Computed values

| crystal | space group | measured | functional | remark | ΔE$_f$ [eV atom⁻¹] |
|---|---|---|---|---|---|
| ThC$_{12}$ | Fm$\bar{3}$m, no. 225 | - | AM05 | - | 1.8 |
| ordered Ta$_{0.5}$Nb$_{0.5}$W | F$\bar{4}$3m, no. 216 | - | DFT-LDA | doubtful: it includes the strain energy of another functional's geometry | -0.1 |
| α-GeSe | Pnma, no. 62 | formation enthalpy = -50.3 kJ/mol (298.15 K, fluorine combustion calorimetry) | DFT-LDA | doubtful: it includes the strain energy of another functional's geometry | -0.2 |
| NiVAs2 | Pmn21 | - | DFT (r2SCAN) | doubtful: it includes the strain energy of another functional's geometry | -0.4 |